{"formula": "WS2", "case": "sheet", "xc": "DFT-LDA", "average two-dimensional elastic modulus E_2D [N/m]": 152.5}
{"formula": "La2Zr2O7", "sg": "Fd-3m", "case": "+1.5% uniaxial strain along [001]", "xc": "PET-MAD-S 1.6 (machine-learned potential)", "E(ε) − E(0) [meV atom⁻¹]": 2.002, "uniaxial stress (tension positive) [GPa]": 3.017}
{"formula": "HfSi4C5", "sg": "I-4", "xc": "DFT (PBE)", "remark": "doubtful: it includes the strain energy of another functional's geometry", "formation energy from the elements [eV per atom]": -0.1}
{"formula": "ordered Ca0.5Sr0.5HfO3", "sg": "Amm2", "xc": "DFT (PBE)", "atomic volume [Å³ per atom]": 14}